Mg2Ni4C in I41/amd by PBEsol => volume per atom 11.5 A^3/atom
rhombohedral BiCd₂SbO₆ in R3 by r²SCAN => magnetization M 0.00 μB per atom